Computed values

PBEsol ΔSCF on r²SCAN+rVV10 geometries predicts that an O atom (bonded to H and C, and to Ru of the surface) of intact adsorbed tBuOH on clean Ru(0001) surface (coverage = 0.99/nm2) (remark: not checked against measurements) has a core-level O 1s binding-energy shift (relative to O bonded to H and C in gaseous tBuOH, after adding the adsorbate-free surface's work function) of -0.45 eV.
r²SCAN ΔSCF gives Si on La's site next to a vacancy of O in hexagonal La2O3 (P-3m1) (charge +1, on the O site with 4 La at 2.37 to 2.45 Å, atom: O with 1 Si at 1.71 Å and 3 La at 2.57 to 2.68 Å, 1.7 Å from the defect) (remark: such values missed their lab check) an O 1s core-level shift relative to the same site in the perfect crystal of 0.73 eV, an O 1s XPS chemical shift vs. the mean of all oxygen sites in the defect-free crystal of 0.86 eV, an O 1s initial-state CLS vs. the equivalent site in defect-free bulk of 0.49 eV and a final-state contribution to the O 1s core-level shift relative to the same site in the perfect crystal of 0.24 eV.
HSE06 ΔSCF on r²SCAN geometries gives an O atom (neighbours Zn at 1.97 Å (which has 4 O), Zn at 1.97 Å (4 O), Zn at 1.98 Å (4 O), Zn at 2.25 Å (4 O); 2.31 Å from the defect) at an O vacancy (charge 0; the missing O was bonded to 4 Zn; nearest metals Zn at 1.7 Å, Zn at 1.8 Å, Zn at 2.0 Å, Zn at 3.1 Å and Zn at 3.3 Å) in Ga-Zn-O in the amorphous phase (Ga:Zn at. ratio 1:2) (remark: not checked against measurements; a learned potential made the glass) an O 1s BE shift vs. mean O BE of the defect-free film of -0.84 eV.
HSE06 ΔSCF predicts that an O atom (bonded to 3 Si at 1.75 to 1.89 Å; 1.8 Å from the defect's centre; 1.4 Å into the amorphous SiO2 from the interface) at a Si dangling bond (backed by three O) (charge +1; 1.0 Å into the amorphous SiO2 from the interface) in a stack of Si(111) with an overlayer of SiO₂ (model 2) (remark: atoms' shifts narrowly missed their lab check; one small model of the interface) has an O 1s chemical shift relative to the same atom in the absence of the defect of 2.44 eV.
r²SCAN ΔSCF on r²SCAN+rVV10 geometries predicts that an O atom (bonded to C, and to Hf of the surface; O-C 1.29 Å, O-surface Hf 2.13 Å) of intact adsorbed CoCp(CO)2 on pristine monoclinic HfO₂(1̄11) (coverage = 0.76/nm2) (remark: not checked against measurements) has a core-level O 1s binding-energy shift (relative to O bonded to C in gaseous CoCp(CO)2) of -2.77 eV, an initial-state part of the O 1s shift (relative to O bonded to C in gaseous CoCp(CO)2) of -1.38 eV and a final-state (screening) part of the O 1s shift (relative to O bonded to C in gaseous CoCp(CO)2) of -1.39 eV.
LAK ΔSCF on r²SCAN geometries gives an O atom (neighbours Ga at 1.88 Å (which has 5 O), Zn at 2.04 Å (4 O), In at 2.18 Å (4 O), In at 2.25 Å (6 O); 2.43 Å from the defect) at an O vacancy (charge +2; the missing O was bonded to 2 In and 1 Zn; nearest metals In at 1.7 Å, In at 2.4 Å, Zn at 2.8 Å, Ga at 3.1 Å and Zn at 3.5 Å) in non-crystalline In–Ga–Zn oxide with [In]:[Ga]:[Zn] = 2:1:2 (remark: not checked against measurements; a learned potential made the glass; without the cell's charged background, about 0.2 eV higher per unit of positive charge) an O 1s BE shift vs. mean O BE of the defect-free film of 0.75 eV.
r²SCAN ΔSCF gives Si_Y–v_O in C-type Y₂O₃ (charge -1, on the Y site with 6 O at 2.25 to 2.33 Å, atom: O with 1 Si at 1.73 Å and 3 Y at 2.38 to 2.42 Å, 1.7 Å from the defect) (remark: such values missed their lab check) a change in oxygen 1s binding energy from its perfect-crystal value of 0.59 eV, an O 1s initial-state CLS vs. defect-free bulk of 0.62 eV and a screening contribution to the O 1s binding-energy shift with respect to the pristine crystal of -0.03 eV.
r²SCAN ΔSCF on HSE06 geometries gives an O atom (bonded to 3 Hf at 2.01 to 2.25 Å; 0.4 Å from the defect's centre; 5.1 Å into the amorphous HfO2 from the interface) at an O vacancy (charge +2; 5.3 Å into the amorphous HfO2 from the interface) in a stack of HfO₂/Si(001) stack (remark: atoms' shifts narrowly missed their lab check; one small model of the interface; includes a wider rearrangement of the stack; atoms move off their sites; the defect has rebonded away from its first site; not converged with the cell's size) an O 1s CLS vs. mean BE inside defect-free a-HfO₂ of 0.48 eV.
r²SCAN ΔSCF on HSE06 geometries gives an O atom (bonded to 3 Al at 1.77 to 2.01 Å; 4.1 Å from the defect's centre; 4.1 Å into the amorphous Al2O3 from the other interface) at an O vacancy (charge +2; 5.2 Å into the amorphous Al2O3 from the interface) in a stack of bilayer of a-Al₂O₃ on top of a-InGa₃Zn₂O₈ (remark: atoms' shifts narrowly missed their lab check; one small model of the interface) an O 1s chemical shift relative to the same atom in the absence of the defect of 1.94 eV.
HSE06 ΔSCF on r²SCAN geometries gives an O atom (neighbours Zn at 1.94 Å (which has 3 O), In at 2.14 Å (6 O), In at 2.14 Å (6 O); 2.99 Å from the defect) at an O vacancy with one H 2.9 Å away (charge -1; as H on metal; the missing O was bonded to 3 In and 1 Zn; the metals nearest to the vacant site are In at 1.9 Å, In at 2.1 Å, Zn at 2.2 Å, In at 2.2 Å and In at 3.6 Å) in non-crystalline In–Ga–Zn oxide with [In]:[Ga]:[Zn] = 4:1:1 (remark: not checked against measurements; a learned potential made the glass; it may ionize in a larger cell; metals trap two of the electrons, and in HSE06 such forms are almost never as stable as charge +1; without the cell's charged background, about 0.2 eV higher per unit of positive charge) an O 1s BE shift vs. mean O BE of the defect-free film of -0.79 eV.
LAK ΔSCF on r²SCAN geometries gives an O atom (neighbours Ga at 1.85 Å (which has 4 O), Ga at 1.87 Å (4 O), Ga at 2.04 Å (5 O); 2.33 Å from the defect) at interstitial H (charge -1; as H on metal; nearest metals Ga at 1.5 Å, Ga at 2.7 Å, Ga at 2.9 Å, In at 3.2 Å and Ga at 3.3 Å) in In-Ga-O in the amorphous phase (In:Ga at. ratio 1:5) (remark: not checked against measurements; a learned potential made the glass; usually not the lowest form at this charge; includes a lasting rearrangement of the glass; without the cell's charged background, about 0.2 eV higher per unit of positive charge) an O 1s BE shift vs. mean O BE of the defect-free film of -0.23 eV.
r²SCAN ΔSCF predicts that Ga on In's site next to N on O's site in bixbyite In2O3 (Ia-3) (charge +1, on the In site with 6 O at 2.13 to 2.23 Å, atom: O with 1 N at 1.56 Å and 2 In at 2.23 to 2.26 Å, 1.6 Å from the defect) (remark: such values missed their lab check) has a change in oxygen 1s binding energy from its perfect-crystal value of 1.40 eV, an O 1s initial-state CLS vs. defect-free bulk of 1.41 eV and a screening contribution to the O 1s binding-energy shift with respect to the pristine crystal of -0.01 eV.
r²SCAN ΔSCF predicts that an O atom (neighbours Zn at 1.94 Å (which has 4 O), Zn at 1.98 Å (4 O), In at 2.14 Å (5 O), In at 2.49 Å (6 O); 2.4 Å from the defect) at interstitial H (charge -1; as H on metal; nearest metals Zn at 1.7 Å, In at 1.9 Å, Zn at 2.2 Å, In at 2.5 Å and Zn at 2.9 Å) in In-Zn-O in the amorphous phase (In:Zn at. ratio 1:3) (remark: not checked against measurements; a learned potential made the glass; usually not the lowest form at this charge; without the cell's charged background, about 0.2 eV higher per unit of positive charge) has an O 1s BE shift vs. mean O BE of the defect-free film of -0.50 eV.
r²SCAN ΔSCF on HSE06 geometries predicts that an O atom (bonded to 4 Hf at 2.10 to 2.38 Å; 2.7 Å from the defect's centre; 4.2 Å into the amorphous HfO2 from the SiO2/HfO2 interface nearest the channel's lower face) at an O vacancy (charge 0; 4.8 Å into the amorphous HfO2 from the SiO2/HfO2 interface nearest the channel's upper face) in a stack of HfO₂ on Si(110) with an interfacial SiO₂ layer (remark: atoms' shifts narrowly missed their lab check; one small model of the interface; includes this model's interface dipole; not converged with the cell's size) has an O 1s XPS peak shift on the binding-energy scale, measured from the mean position inside the defect-free amorphous SiO₂ covering the top of the channel of -1.49 eV.
PBEsol ΔSCF on r²SCAN+rVV10 geometries predicts that an O atom (in CO; bonded to C) of the adsorbed product of the step CoCp(CO)2 → Co(C5H5)(CO)* + CO* on clean Pt(111) surface (coverage = 0.94/nm2) (remark: not checked against measurements; not fully relaxed in its magnetic state; the product may have lower forms) has an EB(O 1s) plus adsorbate-free surface work function, minus EB of O bonded to C in gaseous CoCp(CO)2 of -2.14 eV.
HSE06 ΔSCF on r²SCAN geometries gives an O atom (of a hydroxyl; neighbours Zn at 2.03 Å (which has 4 O), Zn at 2.04 Å (4 O), In at 2.42 Å (6 O); H at 1.001 Å; 1.0 Å from the defect) at interstitial H (charge -1; as a hydroxyl; nearest metals Zn at 2.4 Å, Zn at 2.4 Å, In at 2.6 Å, Zn at 2.7 Å and In at 2.9 Å) in In-Zn-O in the amorphous phase (In:Zn at. ratio 1:5) (remark: a learned potential made the glass; it may ionize in a larger cell; metals trap two of the electrons, and in HSE06 such forms are almost never as stable as charge +1; without the cell's charged background, about 0.2 eV higher per unit of positive charge) an O 1s BE shift vs. mean O BE of the defect-free film of 1.01 eV.
HSE06 ΔSCF on r²SCAN geometries gives an O atom (neighbours Ga at 2.01 Å (which has 5 O), In at 2.14 Å (5 O), In at 2.15 Å (6 O), In at 2.37 Å (6 O)) in amorphous In-Ga oxide (In:Ga = 2:1) (defect-free, quenched sample 4) (remark: not checked against measurements; a learned potential made the glass) an O 1s BE shift vs. mean O BE of the defect-free film of -0.13 eV.
HSE06 ΔSCF predicts that an O atom (bonded to 3 Al at 1.87 to 1.90 Å; 5.0 Å from the defect's centre; 4.5 Å into the amorphous Al2O3 from the other interface) at an O vacancy (charge +2; 6.7 Å into the amorphous Al2O3 from the interface) in a stack of Al₂O₃/Si(001) stack (remark: atoms' shifts narrowly missed their lab check; one small model of the interface; includes a wider rearrangement of the stack; atoms move off their sites) has an O 1s chemical shift relative to the same atom in the absence of the defect of 2.43 eV.
HSE06 ΔSCF gives an O atom (bonded to 2 Ge at 1.72 to 1.79 Å with an angle of 136°; 4.2 Å from the defect's centre; 1.5 Å into the amorphous GeO2 from the interface) at interstitial H (charge -1; 3.9 Å into the amorphous GeO2 from the interface) in a stack of GeO2 on Ge(001) (remark: atoms' shifts narrowly missed their lab check; one small model of the interface; a bond of the stack has broken) an O 1s chemical shift relative to the same atom in the absence of the defect of -0.37 eV.
HSE06 ΔSCF on r²SCAN geometries gives the O atom (of those within 4 Å) whose 1s level changes most at an O vacancy holding one H (charge -1; with two electrons trapped on metals) in non-crystalline In–Ga–Zn oxide with [In]:[Ga]:[Zn] = 1:3:2 (remark: not checked against measurements; a learned potential made the glass; without the cell's charged background, about 0.2 eV higher per unit of positive charge; some sites may ionize in a larger cell; some sites aren't minima in HSE06; some sites include a lasting rearrangement of the glass; most sites are probably less stable than at charge +1) a mean O 1s core-level binding-energy shift over the 3 sites bonded to 1 In, 1 Ga and 1 Zn (relative to the O mean in the defect-free film) of -0.60 eV.
LAK ΔSCF on r²SCAN geometries gives an O atom (neighbours Zn at 1.85 Å (which has 3 O), Zn at 2.03 Å (4 O), Zn at 2.07 Å (4 O), In at 2.18 Å (5 O)) in non-crystalline In–Ga–Zn oxide with [In]:[Ga]:[Zn] = 1:3:6 (no defects, quench #8) (remark: not checked against measurements; a learned potential made the glass) an O 1s BE shift vs. mean O BE of the defect-free film of -0.02 eV.
HSE06 ΔSCF on r²SCAN geometries gives an O atom (of a hydroxyl; neighbours Zn at 1.97 Å (which has 4 O), Zn at 2.00 Å (4 O), Zn at 2.38 Å (4 O); H at 0.982 Å; 0.98 Å from the defect) at interstitial H (charge +1; as a hydroxyl; nearest metals Zn at 2.3 Å, Zn at 2.4 Å, Ga at 2.8 Å, Zn at 3.1 Å and Ga at 3.2 Å) in non-crystalline In–Ga–Zn oxide with [In]:[Ga]:[Zn] = 1:1:2 (remark: a learned potential made the glass; without the cell's charged background, about 0.2 eV higher per unit of positive charge) an O 1s BE shift vs. mean O BE of the defect-free film of 1.08 eV.
PBEsol ΔSCF on r²SCAN+rVV10 geometries predicts that an O atom (bonded to 3 Al of the surface) of reacted NO (split into N (on Al) and O (on Al)) on bare Al(111) (coverage 0.91 per nm²) (remark: not checked against measurements; other products may be lower) has a shift in O 1s core ionisation energy (binding energy plus adsorbate-free surface work function) relative to oxygen attached to 2 H in H₂O gas of -4.71 eV.
HSE06 ΔSCF on r²SCAN geometries gives Hf_Al–v_La in rhombohedral perovskite LaAlO₃ (charge -2, atom: O with 1 Al at 1.81 Å, 1 Hf at 1.97 Å and 3 La at 2.71 to 2.78 Å, 2.0 Å from the defect) (remark: such values missed their lab check) a change in oxygen 1s binding energy from its perfect-crystal value of -0.15 eV.